{"formula": "trigonal Sn2In4Au3", "sg": "P3m1, No. 156", "xc": "r2SCAN meta-GGA", "density of states within about 0.2 eV of the Fermi level [states/eV per atom]": 0.327}
{"formula": "orthorhombic AuTh", "sg": "Cmcm, No. 63", "case": "(001) plane strained biaxially by +1%", "xc": "rVV10+SOC", "density of states within about 0.2 eV of the Fermi level [states/eV per atom]": 1.097, "mean Fermi velocity [10⁵ m/s]": 2.988}